Task: estimate the r2SCAN result for ZrY₃O (#221).
Answer: theoretical electronic band gap 0.0 eV